DFT results

Within PBEsol, ZrTi2Ni3Si3 [P3m1] (-1.5% biaxial strain in the (0001) plane) (remark: doubtful) is found to have an ε∞ (isotropic average) of 21.09 and a directionally averaged long-wavelength refractive index of 4.593.
tetragonal Al2BP2As [I-4m2] was studied in PBEsol (remark: doubtful), where its ε∞ (isotropic average) equals 10.38 and its directionally averaged long-wavelength refractive index equals 3.223.
Within PBEsol, rhombohedral HgHfF6 [R-3] is found to have an ε∞ (isotropic average) of 2.400 and a directionally averaged long-wavelength refractive index of 1.549.
MgSnP2O8 [C2/m] was studied in r2SCAN+D3(BJ), where its ε∞ (isotropic average) equals 2.887 and its directionally averaged long-wavelength refractive index equals 1.699.
Within EV93, trigonal BaZnO2 [P3_121] is found to have an ε∞ (isotropic average) of 3.970, a directionally averaged long-wavelength refractive index of 1.993 and a birefringence Δn (ne − no) of 0.009.
RbTaSICl3 [P1] was studied in PBEsol, where its ε∞ (isotropic average) equals 4.131 and its directionally averaged long-wavelength refractive index equals 2.033.
La2AlGaO6 [R-3] was studied in PBEsol, where its ε∞ (isotropic average) equals 4.890, its directionally averaged long-wavelength refractive index equals 2.211 and its birefringence Δn (ne − no) equals -0.040.
monoclinic ordered Mg0.4Cd0.4Zn0.2S [Cm] was studied in r2SCAN, where its ε∞ (isotropic average) equals 4.701 and its directionally averaged long-wavelength refractive index equals 2.168.